Crystal, Symmetry, Method, Result
CsPu₂Br₆, "C2/m, No. 12", r2SCAN+rVV10, net magnetic moment μ 1.22 μB/atom
K₃BS₃O₁₂, "Ibca, No. 73", r2SCAN, O 2p PDOS per atom integrated over occupied states 4.8; occupied O 2p band centre relative to the VBM -3.11 eV